Simulation summary

| crystal | space group | system | method | theoretical widest DOS gap near the Fermi level E_F [eV] | theoretical highest occupied to lowest unoccupied eigenvalue gap [eV] |
|---|---|---|---|---|---|
| ordered CsMg0.5Cd0.5Bi | P-4m2 | neutral Cd_Mg center, 24-atom cell | HSE06 | 0.275 | 0.275 |